Simulation summary

AlSr<sub>2</sub>Te<sub>5</sub>Y (space group Cmc2<sub>1</sub>); r2SCAN and r2SCAN+rVV10; total (electronic + ionic) dielectric constant 14
Sc6TeO12 (space group R-3); DFT (r2SCAN); total (electronic + ionic) dielectric constant 18
Ba<sub>2</sub>S<sub>6</sub>ScTa (space group P2<sub>1</sub>/c); DFT (r2SCAN); total (electronic + ionic) dielectric constant 94
Ba<sub>4</sub>KOSb<sub>3</sub> (space group I4/mcm); r2SCAN and r2SCAN+rVV10; total (electronic + ionic) dielectric constant 15
BeSe<sub>2</sub>Zn (space group Cm); DFT (r2SCAN); total (electronic + ionic) dielectric constant 8
Cu<sub>3</sub>S<sub>2</sub>TaTe<sub>2</sub> (space group Cmm2); DFT (r2SCAN); total (electronic + ionic) dielectric constant 8
magnesium sulfide (MgS) (space group R3m); DFT (r2SCAN); total (electronic + ionic) dielectric constant 6; vs expt.: MgS (rock salt, Fm-3m): static permittivity = 11
InGa2Sb3 (space group Cc); r2SCAN and r2SCAN+rVV10; total (electronic + ionic) dielectric constant 17
CaHfO<sub>8</sub>V<sub>2</sub> (space group I-4m2); DFT (r2SCAN); total (electronic + ionic) dielectric constant 15
As<sub>2</sub>Hf<sub>2</sub>O<sub>9</sub> (space group C2/m); DFT (r2SCAN); total (electronic + ionic) dielectric constant 10
CdMgSeTe (space group Cc); r2SCAN and r2SCAN+rVV10; total (electronic + ionic) dielectric constant 8
hexagonal LiZnSb (space group P63mc); DFT (r2SCAN); total (electronic + ionic) dielectric constant 26
O<sub>7</sub>Ta<sub>2</sub>Th (space group C2/m); DFT (r2SCAN); total (electronic + ionic) dielectric constant 30
F<sub>6</sub>FeZr (space group P-1); r2SCAN+U and HSE06; total (electronic + ionic) dielectric constant 6
GeOSe (space group P21/c); r2SCAN and r2SCAN+rVV10; total (electronic + ionic) dielectric constant 7
Bi<sub>14</sub>O<sub>36</sub>Se<sub>5</sub> (space group C2); DFT (r2SCAN); total (electronic + ionic) dielectric constant 34